{"compound": "gaseous HfCl4(NHMe2)", "system": "name: tetrachloro(dimethylamine)hafnium", "method": "G0W0@ωB97X-D3(BJ)//ωB97X-D3(BJ)", "remark": "not checked against measurements", "electron binding energy of occupied level 1, numbered downward from the highest with degenerate levels taken together [eV]": 11.1, "electron binding energy of occupied level 2, numbered downward from the highest with degenerate levels taken together [eV]": 11.3, "electron binding energy of occupied level 3, numbered downward from the highest with degenerate levels taken together [eV]": 11.7, "electron binding energy of occupied level 4, numbered downward from the highest with degenerate levels taken together [eV]": 12.2, "electron binding energy of occupied level 5, numbered downward from the highest with degenerate levels taken together [eV]": 12.2, "electron binding energy of occupied level 6, numbered downward from the highest with degenerate levels taken together [eV]": 12.4}
{"compound": "a-SiO2/a-InGaZnO4 stack", "system": "O atom (bonded to 1 Zn at 1.99 Å and 2 In at 2.04 Å; 3.5 Å from the defect's centre; 1.2 Å into the amorphous InGaZnO4 from the interface) at an O vacancy with added H (charge +1; 1.3 Å into the amorphous SiO2 from the interface) in a stack", "method": "HSE06", "remark": "one small model of the interface; includes a wider rearrangement of the stack; atoms move off their sites; the passivant doesn't stay bonded at the defect; a lower structure may be missing", "net charge on O from ground-state IAO population analysis [e]": -0.98}
{"compound": "Al3Sc (scandium trialuminide)", "space_group": "Pm-3m, cubic", "system": "L12 structure, under a constant hydrostatic pressure of 8 GPa, in tension along [111], other stresses relaxed, stress and strain counted from the hydrostatic state", "method": "PBEsol", "true tensile stress at 15% strain [GPa]": 22.1, "true tensile stress at 17.5% strain [GPa]": 23.3, "true tensile stress at 20% strain [GPa]": 24.0, "true tensile stress at 22.5% strain [GPa]": 24.3, "true tensile stress at 25% strain [GPa]": 24.6, "true tensile stress at 27.5% strain [GPa]": 24.9}
{"compound": "reaction SiH3CH3* → SiH2CH3* + H* on Si-terminated MnP-type RhSi(011) (axes b < a < c) precovered with 4.4 CH2CHCH2 per nm²", "system": "1.58 nm² cell", "method": "optB88-vdW//rev-vdW-DF2", "remark": "the same calculation in rev-vdW-DF2 missed its lab check on clean surfaces' barriers; the barrier may be too high, as the path starts above the reactants' lowest state; the saddle is mainly another motion than the bond's breaking", "activation energy (Ea) relative to the adsorbed reactant state [eV]": 0.94, "reverse Ea relative to isolated adsorbed products [eV]": 1.15, "TS energy vs. gas-phase reactant [eV]": 0.53}
{"compound": "zircon-type hafnium(IV) silicate", "system": "P–Al complex (P_Si–Al_Si), charge +1, spin 1/2, about Cs symmetry, nucleus: Hf with 8 O at 2.06 to 2.29 Å, 2.2 Å from the atom with the most spin", "method": "r²SCAN on HSE06 geometries", "remark": "the isotropic part lacks core polarization", "A_iso(¹⁷⁷Hf) [MHz]": -13.1, "¹⁷⁷Hf anisotropic hyperfine parameter b (A∥ = a + 2b) [MHz]": -0.69}
{"compound": "Ti5Si3", "space_group": "P63/mcm", "system": "interstitial C, most stable site, C next to 6 Ti, C taken from diamond", "method": "r²SCAN+rVV10 on rescaled r²SCAN geometries", "remark": "not checked against measurements", "solution energy without ZPE correction [eV]": -2.06}
{"compound": "amorphous multicomponent oxide with In, Ga and Zn cations in a mole ratio of 1:1:2", "system": "O atom (bonded to 2 In and 2 Ga; 3.94 Å from the defect) at an O vacancy with one H 2.1 Å away (charge -1; as H on metal; the missing O was bonded to 2 Ga and 1 Zn; the metals nearest to the vacant site are Ga at 1.4 Å, Ga at 1.4 Å, Zn at 2.1 Å, In at 3.1 Å and Zn at 3.1 Å)", "method": "r2SCAN", "remark": "not checked against measurements; a learned potential made the glass; metals trap two of the electrons, and in HSE06 such forms are almost never as stable as charge +1; without the cell's charged background, about 0.2 eV higher per unit of positive charge; with the core hole its sign may differ", "O 1s binding energy shift in the initial-state approximation, relative to the O mean in the pristine film [eV]": 0.29, "initial-state contribution to the O 1s binding energy shift, referenced to the same atom with no defect present [eV]": -0.05}
{"compound": "reaction CH3OH* → CH3* + OH* on Rh(211) precovered with 1.7 (MeCp) per nm²", "system": "1.78 nm² cell", "method": "rev-vdW-DF2", "remark": "this method missed its lab check on clean surfaces' barriers; the layer has a lower arrangement that the search missed; a lower path, on which other bonds change too, may exist; the clean surface's cell may differ in width", "transition-state destabilisation relative to the clean surface, both energies referenced to the gas (positive = less stable) [eV]": 0.22}
{"compound": "GaAs (gallium monoarsenide)", "space_group": "F-43m, cubic", "system": "iron on the gallium site at the undissociated screw dislocation, Burgers vector 1/2⟨110⟩, line along ⟨110⟩, core structure: glide set, reconstructed with a double period, one defect per 16.0 Å of line", "method": "HSE06 on r²SCAN geometries", "remark": "the same calculation in r2SCAN missed its lab check in Si", "segregation energy to the dislocation for charge state -1, sign chosen so that positive means attraction [eV]": 0.49, "segregation energy to the dislocation for charge state 0, sign chosen so that positive means attraction [eV]": 0.37}
{"compound": "As vacancy near the pseudomorphic In0.5Ga0.5As/InP(001) interface", "system": "6.6 Å into the In0.5Ga0.5As from interface 1, at a site bonded to 2 Ga + 2 In", "method": "HISS", "remark": "one site in one model; the defect moves or rebonds away from this site; not converged with the cell's size; the same calculation in HSE06 missed its lab check", "effective U for charge state -2 [eV]": -0.29}
{"compound": "Mo(CH2CHCHCH2)3* → Mo(CH2CHCHCH2)2(CH2CHCCH2)* + H* on Mo(110) already carrying 9.1 × 10¹⁴ NH/cm²", "system": "1.75 nm² cell", "method": "harmonic transition-state theory on rev-vdW-DF2", "remark": "this method missed its lab check on clean surfaces' barriers; the layer has a lower arrangement that the search missed; any barrier to entering the layer is left out; may be too fast, as any rise to the separated fragments isn't counted", "base-10 logarithm of the reaction probability per incident gas molecule at 300 °C, if not blocked by the layer": 0.0}
{"compound": "a free-standing (111) film of 6 cation layers cut from cubic (fluorite, Fm-3m) CeO2", "system": "1×2 cell, bare, doped with 1 Zr for Ce per 102 Å² cell, dopants in the middle layers", "method": "r²SCAN on r²SCAN+rVV10 geometries", "remark": "not checked against measurements", "solution energy (taking up monoclinic ZrO2 and giving off fluorite CeO2) [eV per Zr]": 0.596, "absolute change on doping in the vacuum-level difference between the two faces [eV]": 0.00}
{"compound": "TaN", "space_group": "Fm-3m", "system": "free-standing 1.32 nm thick (100) film, 6 atomic layers", "method": "PBEsol on rescaled r²SCAN geometries", "remark": "this method missed its lab check on elements' work functions", "work function [eV]": 3.22}
{"compound": "MeOH adsorbed on TiN(111), with a full layer of F in the places of the next N", "system": "coverage 1.08 per nm², intact", "method": "rev-vdW-DF2", "remark": "not checked against measurements; an idealized termination", "adsorption energy E_ads (negative = exothermic) [eV]": -0.18}
{"compound": "alpha-gallium mononitride", "system": "N–Al complex (N_i–Al_Ga), charge +3, atom: Ga with 4 N at 1.87 to 2.34 Å, 2.8 Å from the defect", "method": "r²SCAN ΔSCF", "remark": "such values missed their lab check, which had only other elements", "Ga 2p core-level binding energy shift from the defect-free crystal [eV]": 1.88, "Ga 2p BE shift due to initial-state effects, relative to the perfect lattice [eV]": 1.98, "screening contribution to the Ga 2p binding-energy shift with respect to the pristine crystal [eV]": -0.10}
{"compound": "AlN(10-10), with one NH2 on each top Al and one H on each top N", "system": "band of the rock of CH3 bonded to N (mixed with the rock of CH3 bonded to C; the lower in wavenumber of 2 such; 4 modes per cell) at the reacting site after the step N-H* + Hf(NEtMe)4 → N-Hf(NEtMe)3* + HNEtMe, 0.9 nm² cell", "method": "rev-vdW-DF2", "remark": "the product may have lower forms", "mean harmonic wavenumber weighted by IR intensity [1/cm]": 1086}
{"compound": "bare monoclinic ZrO2(-111)", "system": "surface O atom (bonded to 2 Zr, and to Hf of the adsorbate; 0.1 Å above the adsorbate-free surface's top heavy atom) beside intact adsorbed HfI4, coverage 0.75 per nm²", "method": "r²SCAN on r²SCAN+rVV10 geometries", "ground-state QTAIM charge of O [e]": -1.28, "Bader charge of O with the core hole (hole charge included) [e]": -0.80}
{"compound": "m-hafnium dioxide", "system": "vacancy–W complex (V_O–W_Hf), on the O site with 3 Hf neighbours at a mean 2.08 Å, net spin 2 μB at charge -2 and 1 μB at charge -3", "method": "HISS", "remark": "the spin is unsure; the host also self-traps holes; such values missed their lab check", "0 K emission peak width (FWHM) for capture of a VBM hole by the -3 charge state [eV]": 0.47}
{"compound": "an N vacancy with added H near the interface of Si3N4 on the polar faces of GaN", "system": "1.5 Å into the amorphous Si3N4 from interface 1, the Ga face, (0001), of GaN against Si3N4", "method": "HSE06", "remark": "one site in one model; the passivant doesn't stay bonded at the defect; the defect moves or rebonds away from this site; this method missed its lab check", "Fermi level position above the GaN VBM where the stable charge state changes between +2 and 0 [eV]": 1.58}
{"compound": "amorphous GaZnO_x (Ga/Zn = 2/1)", "system": "O atom (bonded to 1 Ga and 2 Zn; 2.99 Å from the defect) at an O vacancy holding one H (charge -1; as H on metal; the missing O was bonded to 2 Ga and 1 Zn; nearest metals Ga at 1.6 Å, Zn at 1.8 Å, Ga at 3.1 Å, Zn at 3.4 Å and Ga at 3.5 Å)", "method": "r2SCAN", "remark": "such values missed their lab check; a learned potential made the glass; metals trap two of the electrons", "¹⁷O QCC (C_Q) [MHz]": 5.03, "electric field gradient asymmetry parameter": 0.42}
{"compound": "dissociation of adsorbed SiH3N(CH3)2 into SiH2N(CH3)2* and H* on Si-terminated MoSi2(112) (tetragonal phase) bearing 8.1 CO per nm²", "system": "1.24 nm² cell", "method": "RPBE//rev-vdW-DF2", "remark": "the layer has a lower arrangement that the search missed; the surface itself rearranges; counts from the reactant's rearranged layer; the top may be too high, as its layer is in a higher form than the reactant's; may include a further rebuilding of the surface; only an estimate, as no saddle converged; it binds differently on the clean surface", "transition-state destabilisation relative to the clean surface, both energies referenced to the gas (positive = less stable) [eV]": 1.05}
{"compound": "amorphous InGaO_x (In/Ga = 2/1)", "system": "In atom (bonded to 5 O; 2.63 Å from the defect) at interstitial H (charge +1; as a hydroxyl; nearest metals Ga at 2.4 Å, In at 2.6 Å, Ga at 2.9 Å, In at 2.9 Å and In at 3.1 Å)", "method": "LAK on r²SCAN geometries", "remark": "such values missed their lab check, which had only other elements; a learned potential made the glass", "¹¹⁵In NQCC (C_Q) [MHz]": -201}
{"compound": "near-interfacial dangling bond on a C atom that replaces a top-layer Si and bonds to three other C atoms in SiO2-covered polar-face 4H-SiC (model 4)", "system": "0.9 Å into the 4H-SiC from interface 1, the Si face, (0001), of 4H-SiC against SiO2, total charge 0, reaction: C-Cl + H2O → C-OH + HCl", "method": "r²SCAN+rVV10 + transition-state theory with a kT/h prefactor", "remark": "one path at one site in one model; an end point may not be fully relaxed; not checked against measurements", "log10(k_rev/s⁻¹) with zero-point energy correction at 125 °C": -14.4, "log10(k_rev/s⁻¹) with zero-point energy correction at 400 °C": -3.0}
{"compound": "bimolecular gas-phase exchange SiHCl3 + BBr3 → SiHBrCl2 + BBr2Cl", "method": "r²SCAN-D4//ωB97X-D3(BJ)", "remark": "not checked against measurements", "enthalpy barrier at 298 K with respect to the free reactants on the singlet potential energy surface [kJ/mol]": 118.9}
{"compound": "reaction Hf(MeCp)N* → HfN* + (MeCp)* on Hf/N-terminated HfN(100)", "method": "rev-vdW-DF2", "remark": "this method puts whole depositions too far uphill", "ΔE_rxn (species adsorbed separately) [eV]": 0.58}
{"compound": "P42/nmc-phase Hf0.5Zr0.5O2 whose cation sites are 6.25% Al and whose anion sites are 3.12% Cl", "system": "stress-free, one quasi-random Hf15Zr15Al2O62Cl2 cell", "method": "HSE06", "remark": "not checked against measurements; the tetragonal cell is distorted, and is tetragonal only on average; the cell is held, and may deform if free", "average ion-clamped dielectric constant ε∞": 4.49}
{"compound": "gaseous AlMe(CF3)", "system": "name: methyl(trifluoromethyl)aluminium", "method": "binary-encounter-Bethe (BEB) theory on G0W0 levels//ωB97X-D3(BJ)", "remark": "not checked against measurements", "electron-impact ionisation rate coefficient for Maxwellian electrons at kT = 2 eV [m³/s]": 2.9e-16, "electron-impact ionisation rate coefficient for Maxwellian electrons at kT = 3 eV [m³/s]": 2.1e-15, "electron-impact ionisation rate coefficient for Maxwellian electrons at kT = 5 eV [m³/s]": 1.3e-14, "electron-impact ionisation rate coefficient for Maxwellian electrons at kT = 10 eV [m³/s]": 6.9e-14}
{"compound": "HNMe2 adsorbed on bare tetragonal SrTiO3(001), SrO-ended", "system": "coverage 0.83 per nm², intact", "method": "r²SCAN+rVV10", "remark": "the real surface's reconstruction is left out", "total Bader charge summed over the adsorbate atoms, net of nuclear charge [e]": -0.05, "shift in the local vacuum level above the surface upon adsorption [eV]": 0.01}
{"compound": "Aurivillius-phase SrBi2Ta2O9", "space_group": "Cmc21", "system": "Al on Ta's site, with the pure elements as reservoirs", "method": "rev-vdW-DF2 with HSE06 band edges", "remark": "not checked against measurements", "formation energy (EF = Eg/2) [eV]": 2.79, "energetically most favorable charge state, Fermi level halfway between VBM and CBM [e]": -2}
{"compound": "α-cristobalite SiO2(101) slab with 4.9 single Si–OH groups per square nanometer of surface", "system": "reaction O-BCl2* + N2H4 → O-BCl(NHNH2)* + HCl (co-reactant's ligand exchange; following O-H* + BCl3 → O-BCl2* + HCl; the grafted B is bonded to one O of the surface), 1.63 nm² cell", "method": "HSE06-D3(BJ)//r²SCAN+rVV10 with a CCSD(T) cluster correction", "remark": "not checked against measurements", "reactant adsorption energy (negative if bound) [eV]": -1.74, "ΔE_rxn (separated reactants → separated products) [eV]": -0.40}
{"compound": "amorphous InGaO_x (In/Ga = 1/5)", "system": "In atom (bonded to 5 O; 3.84 Å from the defect) at an O vacancy (charge +2; the missing O was bonded to 3 Ga; nearest metals Ga at 1.7 Å, Ga at 2.1 Å, Ga at 2.2 Å, Ga at 2.5 Å and Ga at 3.3 Å)", "method": "HSE06 on r²SCAN geometries", "remark": "such values missed their lab check, which had only other elements; a learned potential made the glass", "¹¹⁵In NQCC (C_Q) [MHz]": -277}
{"compound": "non-crystalline GeS2", "system": "reaction S-S + CH3OH → S-OCH3 + H-S of one molecule with one S-S bond, at one 2.06 Å bond picked for a low transition state, with the attacked S bonded to 1 S and 1 Ge, and the leaving S to 1 S and 1 Ge at an angle of 93° to the bond, at the transition state", "method": "r²SCAN+rVV10", "remark": "a learned potential made the glass; other bonds change too; the highest of 2 saddles; a higher saddle may lie on the way", "Bader charge on the attacked S atom [e]": -0.25, "net atomic charge of the leaving S from Bader analysis [e]": -0.69, "Bader effective charge of the O atom originating from the molecule [e]": -1.14, "net Bader charge on the transferring H [e]": 0.42}